Calculated properties

At the r²SCAN level, K2CaV2O7 (P-1) shows an electron mass (at 24° from [110]) of 12 m_e and an electron mass (at 12° from [1−10]) of 14 m_e.

At the r²SCAN+rVV10 level, NbRb2I2Cl4 (Fmmm, #69) shows an electrons per atom (filled shells, Rb 4p) of 6.0, a band centre from the valence band top (filled shells, Rb 4p) of -10.92 eV, an electrons per atom (filled shells, Nb 4d) of 3.6, an electrons per atom (filled shells, I 5p) of 5.4, a band centre from the valence band top (filled shells, I 5p) of -2.25 eV and an electrons per atom (filled shells, Cl 3p) of 5.5.

At the r²SCAN level, PtAuIn4 (P4/mmm) shows a mean Bader basin volume (Pt) of 25.8 Å³, a mean Bader basin volume (Au) of 26.5 Å³ and a mean Bader basin volume (In) of 20.9 Å³.

According to r²SCAN, ordered YPd2Sn0.5Ge1.5 (P-4m2, #115) has a states at the Fermi level per eV per atom of its element (Y 4d) of 0.78, a states at the Fermi level per eV per atom of its element (Pd 4d) of 0.32, a states at the Fermi level per eV per atom of its element (Sn 5s) of 0.086, a states at the Fermi level per eV per atom of its element (Sn 5p) of 0.31, a states at the Fermi level per eV per atom of its element (Ge 4s) of 0.055 and a states at the Fermi level per eV per atom of its element (Ge 4p) of 0.48.